Computed values

orthorhombic NbPb2ScO6 [No. 38] (ε_biax = -1% in the (001) plane) was studied in DFT (r2SCAN), where its hole mass (harmonic mean over directions) equals 0.605 m_e, its energy relative to the unstrained cell equals 2.534 meV/atom and its mean in-plane stress, positive in tension equals -2.675 GPa.
tetragonal SnTiBa2O6 [No. 123] was studied in RPBE, where its hole mass (harmonic mean over directions) equals 1.335 m_e.
wurtzite cadmium sulfide [No. 186] (constrained to the HgS lattice) was studied in DFT (r2SCAN), where its hole mass (harmonic mean over directions) equals 0.417 m_e. As measured, unstrained CdS (wurtzite, P63mc) has a hole mass of 0.8 m_e.
Within DFT (PBE), cubic TiO2 (titanium dioxide) [No. 225] (constrained to the HfO2 lattice) is found to have a hole mass (harmonic mean over directions) of 0.568 m_e. In the lab, unstrained TiO2 (anatase, I41/amd) shows a hole mass of 0.8 m_e (298 K).
Within GLLB-SC, tetragonal PbBaCs2Cl6 [No. 123] (pressurized to 6 GPa) is found to have a hole mass (harmonic mean over directions) of 0.279 m_e.
gahnite (zinc aluminate) ((001) biaxial strain, ε∥ = +3%, ε⊥ = 0) was studied in revPBE (remark: doubtful), where its hole mass (harmonic mean over directions) equals 0.869 m_e.
tetragonal CaSrS2 [No. 123] was studied in DFT (r2SCAN), where its hole mass (harmonic mean over directions) equals 0.542 m_e, its shear modulus (Hill average) equals 38.36 GPa, its Young's modulus (Hill average) equals 93.79 GPa, its elastic constant C11 equals 104.7 GPa and its elastic constant C12 equals 43.05 GPa.
Within optB88-vdW, trigonal CsSbP2O8 [No. 147] (+0.8% uniaxial strain parallel to [0001]) is found to have a hole mass (harmonic mean over directions) of 2.534 m_e, an energy relative to the unstrained cell of 0.199 meV/atom and a uniaxial stress, positive in tension of 0.480 GPa.
monoclinic AlScN2 [No. 12] was studied in DFT (LDA), where its hole mass (harmonic mean over directions) equals 0.415 m_e.
Within DFT (r2SCAN), WMoO6 [P4cc] (remark: doubtful) is found to have a hole mass (harmonic mean over directions) of 1.838 m_e.
Within DFT (PBEsol), monoclinic Pb2Sn2SeTe3 [No. 6] is found to have a hole mass (harmonic mean over directions) of 0.204 m_e.
Within GFN1-xTB (tight binding), monoclinic MoWSe4 [No. 12] is found to have a hole mass (harmonic mean over directions) of 1.123 m_e.